First-principles data

We ran MACE-MPA-0 (machine-learned potential) on CaNi2Ga [#194] and found that its E_f is -0.39 eV/atom. When a (0001)-oriented film of Ni2Sn3 (thickness of about 12 Å, with substitution of the outermost Sn by Al) is calculated with HSE06 (remark: doubtful), the mean density of states in a window of roughly ±0.2 eV centred on E_F is 0.351 states/eV per atom. When MgNiO2 [#47] is calculated with r²SCAN+rVV10, the theoretical widest gap in the density of states around E_F is 2.461 eV and the theoretical energy gap between occupied and unoccupied states is 2.461 eV. When Y6C2N (010) [#12] (3.5 Å thick) is calculated with GGA-PBEsol, the E_vac − E_F is 2.83 eV.